Task: estimate the DFT (r2SCAN) result for orthorhombic BiAgSb2Te4 (space group Cmmm, No. 65).
Answer: density of states N(E) averaged over approximately EF ± 0.4 eV 0.427 states/eV per atom